First-principles data

DFT-PBEsol predicts that Co7Ga3 (C2/m) has a lowest zone-center optical phonon frequency (negative if imaginary) of 99.11 1/cm.
PET-OMat-S (machine-learned potential) predicts that BaIrRhCu (R3m) has a lowest zone-center optical phonon frequency (negative if imaginary) of 47.55 1/cm.
DFT-PBEsol predicts that Hf2RuRh (P4/mmm) has a lowest zone-center optical phonon frequency (negative if imaginary) of 88.55 1/cm.
DFT-PBEsol gives hexagonal Ac1 At3 (P6_3/m) a lowest zone-center optical phonon frequency (negative if imaginary) of 40.05 1/cm.
DFT (r2SCAN) gives FeCoSi (P-62m) a lowest zone-center optical phonon frequency (negative if imaginary) of 165.8 1/cm.
PET-OMAD-S (machine-learned potential) gives orthorhombic Ga2 Nb3 Ti1 (Cmmm) a lowest zone-center optical phonon frequency (negative if imaginary) of 119.5 1/cm.
DFT-PBEsol gives tetragonal ordered In0.6Ga0.4P (I-4m2) a lowest zone-center optical phonon frequency (negative if imaginary) of 52.55 1/cm.
MACE-MPA-0 (machine-learned potential) gives orthorhombic O4 W1 Y1 (Cmmm) a lowest zone-center optical phonon frequency (negative if imaginary) of 91.13 1/cm.
DFT-PBEsol predicts that monoclinic Mg5 Pd6 Sn1 (P2/m) has a lowest zone-center optical phonon frequency (negative if imaginary) of 76.77 1/cm.
DFT-PBEsol gives Cr2InCl6 (P-31m) a lowest zone-center optical phonon frequency (negative if imaginary) of 54.41 1/cm.
MACE-MPA-0 (machine-learned potential) predicts that monoclinic ordered Cd0.8Hg0.2O (C2/m) has a lowest zone-center optical phonon frequency (negative if imaginary) of 57.85 1/cm.
MACE-MPA-0 (machine-learned potential) predicts that Ti4Nb3 (I4/mmm) (remark: doubtful: it relaxed to a cell whose proportions differ from the given one's by over 8%) has a lowest zone-center optical phonon frequency (negative if imaginary) of 56.01 1/cm.
DFT-PBEsol predicts that FeRh2Al8 (Immm) (remark: not the ground state) has a lowest zone-center optical phonon frequency (negative if imaginary) of 58.52 1/cm.
PET-MAD-S 1.6 (machine-learned potential) predicts that InSnSb (P63mc) has a lowest zone-center optical phonon frequency (negative if imaginary) of 43.06 1/cm.
PET-OMat-S (machine-learned potential) predicts that orthorhombic Co2 Hf2 Zn1 (Immm) has a lowest zone-center optical phonon frequency (negative if imaginary) of 114.7 1/cm.
DFT-PBEsol predicts that Mg3BN3 (P4/mmm) has a lowest zone-center optical phonon frequency (negative if imaginary) of 144.8 1/cm.